First-principles data

DFT-HSE06 run on rhombohedral CrTlF6 (R-3) finished: Voigt–Reuss–Hill shear modulus = 23.78 GPa, VRH-averaged elastic modulus E = 52.59 GPa, stiffness matrix element C11 = 47.17 GPa, stiffness matrix element C12 = -9.51 GPa, stiffness matrix element C13 = 21.93 GPa, stiffness matrix element C33 = 69.33 GPa
PET-MAD-S 1.6 (machine-learned potential) run on orthorhombic Cu4CaP2 (Cmmm) finished: Voigt–Reuss–Hill shear modulus = 52.34 GPa, VRH-averaged elastic modulus E = 128.2 GPa, Hill-averaged Poisson ratio = 0.225, longitudinal sound velocity v_l (polycrystalline) = 5.001 km/s, aggregate shear-wave velocity V_S = 2.980 km/s, Debye temperature from elastic constants = 404.3 K
PET-MAD-S 1.6 (machine-learned potential) run on CsCuF6 (R-3) finished: Voigt–Reuss–Hill shear modulus = 4.11 GPa, VRH-averaged elastic modulus E = 11.03 GPa, stiffness matrix element C11 = 26.16 GPa, stiffness matrix element C12 = 7.19 GPa, stiffness matrix element C13 = 3.17 GPa, stiffness matrix element C33 = 25.26 GPa
PET-MAD-S 1.6+D3(BJ) (machine-learned potential) run on ZrNAt (Pmmn) finished: Voigt–Reuss–Hill shear modulus = 27.53 GPa, VRH-averaged elastic modulus E = 67.82 GPa, Hill-averaged Poisson ratio = 0.232
PET-OMAD-S+D3(BJ) (machine-learned potential) run on In4GeP2Te (I-42m) finished: Voigt–Reuss–Hill shear modulus = 21.92 GPa, VRH-averaged elastic modulus E = 58.03 GPa, stiffness matrix element C11 = 72.65 GPa, stiffness matrix element C12 = 47.58 GPa, stiffness matrix element C13 = 44.40 GPa, stiffness matrix element C33 = 75.19 GPa
MACE-MPA-0 (machine-learned potential) run on tetragonal SnAl4Sb2Se (I-42m) finished: Voigt–Reuss–Hill shear modulus = 21.55 GPa, VRH-averaged elastic modulus E = 56.82 GPa, stiffness matrix element C11 = 72.15 GPa, stiffness matrix element C12 = 43.64 GPa, stiffness matrix element C13 = 41.45 GPa, stiffness matrix element C33 = 72.57 GPa
SevenNet-l3i5+D3(BJ) (machine-learned potential) run on trigonal ScMgNaI6 (P312) finished: Voigt–Reuss–Hill shear modulus = 8.26 GPa, VRH-averaged elastic modulus E = 22.00 GPa, stiffness matrix element C11 = 37.29 GPa, stiffness matrix element C12 = 18.86 GPa, stiffness matrix element C13 = 14.48 GPa, stiffness matrix element C33 = 28.67 GPa
PET-OMat-S (machine-learned potential) run on cubic RuCr (Pm-3m) finished: Voigt–Reuss–Hill shear modulus = 49.36 GPa, VRH-averaged elastic modulus E = 132.9 GPa, stiffness matrix element C11 = 149.2 GPa, stiffness matrix element C12 = 140.7 GPa, stiffness matrix element C44 = 144.8 GPa, Hill-averaged Poisson ratio = 0.346
PET-OMAD-S (machine-learned potential) run on tetragonal Cd4MgSe5 (I-4) finished: Voigt–Reuss–Hill shear modulus = 13.97 GPa, VRH-averaged elastic modulus E = 38.29 GPa, stiffness matrix element C11 = 64.34 GPa, stiffness matrix element C12 = 39.57 GPa, stiffness matrix element C13 = 44.06 GPa, stiffness matrix element C33 = 59.61 GPa
SevenNet-l3i5 (machine-learned potential) run on CuAlF6 (P-3) finished: Voigt–Reuss–Hill shear modulus = 41.10 GPa, VRH-averaged elastic modulus E = 88.73 GPa, ω_max(Γ) of the simulation cell = 651.9 1/cm, energy per atom referenced to the R-3 atomic arrangement = -40.88 meV per atom, Hill-averaged Poisson ratio = 0.080, longitudinal sound velocity v_l (polycrystalline) = 5.021 km/s
MACE-MPA-0 (machine-learned potential) run on tetragonal CuTa (P4/nmm) finished: Voigt–Reuss–Hill shear modulus = 36.64 GPa, VRH-averaged elastic modulus E = 102.4 GPa, Hill-averaged Poisson ratio = 0.398, longitudinal sound velocity v_l (polycrystalline) = 4.023 km/s, aggregate shear-wave velocity V_S = 1.659 km/s, Debye temperature from elastic constants = 225.4 K
PET-OMAD-S (machine-learned potential) run on tetragonal SnAg2Mg (P4/mmm) finished: Voigt–Reuss–Hill shear modulus = 23.15 GPa, VRH-averaged elastic modulus E = 62.67 GPa, stiffness matrix element C11 = 108.2 GPa, stiffness matrix element C12 = 45.68 GPa, stiffness matrix element C13 = 57.30 GPa, stiffness matrix element C33 = 106.7 GPa
SevenNet-0 (machine-learned potential) run on Ti3GeO (Pm-3m) finished: Voigt–Reuss–Hill shear modulus = 56.73 GPa, VRH-averaged elastic modulus E = 150.8 GPa, stiffness matrix element C11 = 236.4 GPa, stiffness matrix element C12 = 102.6 GPa, stiffness matrix element C44 = 50.82 GPa, Hill-averaged Poisson ratio = 0.329
PET-OMAD-S (machine-learned potential) run on tetragonal PbSrTe2 (P4/mmm) finished: Voigt–Reuss–Hill shear modulus = 19.58 GPa, VRH-averaged elastic modulus E = 50.06 GPa, stiffness matrix element C11 = 63.80 GPa, stiffness matrix element C12 = 40.20 GPa, stiffness matrix element C13 = 8.60 GPa, stiffness matrix element C33 = 96.87 GPa
PET-MAD-S 1.6 (machine-learned potential) run on orthorhombic Hg2CdS2Se (Cmc2_1) finished: Voigt–Reuss–Hill shear modulus = 14.10 GPa, VRH-averaged elastic modulus E = 38.84 GPa, Hill-averaged Poisson ratio = 0.377, longitudinal sound velocity v_l (polycrystalline) = 3.257 km/s, aggregate shear-wave velocity V_S = 1.448 km/s, Debye temperature from elastic constants = 162.1 K
PET-OMat-S (machine-learned potential) run on tetragonal Al2CuCo (I4/mmm) finished: Voigt–Reuss–Hill shear modulus = 66.62 GPa, VRH-averaged elastic modulus E = 173.2 GPa, stiffness matrix element C11 = 260.5 GPa, stiffness matrix element C12 = 54.70 GPa, stiffness matrix element C13 = 122.1 GPa, stiffness matrix element C33 = 180.0 GPa
DFT-PBEsol run on rhombohedral MoY6O12 (R-3) finished: Voigt–Reuss–Hill shear modulus = 69.12 GPa, VRH-averaged elastic modulus E = 180.3 GPa, stiffness matrix element C11 = 241.1 GPa, stiffness matrix element C12 = 123.2 GPa, stiffness matrix element C13 = 97.00 GPa
MACE-MPA-0 (machine-learned potential) run on rhombohedral SnSc2ZnO6 (R3) finished: Voigt–Reuss–Hill shear modulus = 59.80 GPa, VRH-averaged elastic modulus E = 157.4 GPa, stiffness matrix element C11 = 252.0 GPa, stiffness matrix element C12 = 123.8 GPa, stiffness matrix element C13 = 85.74 GPa, stiffness matrix element C33 = 207.1 GPa
MACE-MPA-0 (machine-learned potential) run on Mo5V3 (Cmmm) finished: Voigt–Reuss–Hill shear modulus = 82.68 GPa, VRH-averaged elastic modulus E = 226.0 GPa, Hill-averaged Poisson ratio = 0.367, longitudinal sound velocity v_l (polycrystalline) = 6.673 km/s, aggregate shear-wave velocity V_S = 3.061 km/s, Debye temperature from elastic constants = 417.5 K
PET-OMat-S (machine-learned potential) run on hexagonal SnPt finished: Voigt–Reuss–Hill shear modulus = 38.94 GPa, VRH-averaged elastic modulus E = 105.5 GPa, stiffness matrix element C11 = 150.0 GPa, stiffness matrix element C12 = 106.7 GPa, stiffness matrix element C13 = 84.12 GPa, stiffness matrix element C33 = 255.8 GPa
Stillinger-Weber (force field) run on Cd2HgS2Se (Imm2) finished: Voigt–Reuss–Hill shear modulus = 32.13 GPa, VRH-averaged elastic modulus E = 81.63 GPa, Hill-averaged Poisson ratio = 0.270, longitudinal sound velocity v_l (polycrystalline) = 4.097 km/s, aggregate shear-wave velocity V_S = 2.298 km/s, Debye temperature from elastic constants = 257.5 K
SevenNet-l3i5 (machine-learned potential) run on monoclinic ZnMg2PbSe4 (Pm) finished: Voigt–Reuss–Hill shear modulus = 7.35 GPa, VRH-averaged elastic modulus E = 20.76 GPa, Hill-averaged Poisson ratio = 0.412, longitudinal sound velocity v_l (polycrystalline) = 3.277 km/s, aggregate shear-wave velocity V_S = 1.269 km/s, Debye temperature from elastic constants = 139.5 K
SevenNet-l3i5 (machine-learned potential) run on Cr5Ge (Cmmm) finished: Voigt–Reuss–Hill shear modulus = 46.44 GPa, VRH-averaged elastic modulus E = 129.2 GPa, Hill-averaged Poisson ratio = 0.391, longitudinal sound velocity v_l (polycrystalline) = 5.824 km/s, aggregate shear-wave velocity V_S = 2.467 km/s, Debye temperature from elastic constants = 362.1 K
EAM (force field) run on rhombohedral Cu3Au2 (R-3m) finished: Voigt–Reuss–Hill shear modulus = 28.81 GPa, VRH-averaged elastic modulus E = 80.78 GPa, stiffness matrix element C11 = 195.2 GPa, stiffness matrix element C12 = 119.0 GPa, stiffness matrix element C13 = 103.6 GPa, stiffness matrix element C33 = 191.5 GPa